Computed values

Q: What does r²SCAN+rVV10 give for BaZr2N3I in P4/nmm?
A: The magnetization M is 0.00 μ_B/atom.

Q: What does diffusion Monte Carlo on cohesion (with LDA's fixed nodes, against r²SCAN) give for trigonal NaLiSiF6 in #150?
A: The DMC correction to the cohesive energy is 0.08 eV per atom.